DFT results

Q: What does r2SCAN+rVV10 give for P42/mnm IrO2(110) on Fm-3m CaS(100) (remark: this method failed a lab check: work of separation)?
A: The interface separation energy is 1.28 J m-2.

Q: What does r2SCAN+rVV10 give for Pm-3m KMgF3(100) on I-42d ZnSnP2(100)?
A: The interface separation energy is 0.256 J m-2, the shortest film–substrate distance is 2.80 Å and the interface dipole potential step ΔV is 0.641 eV.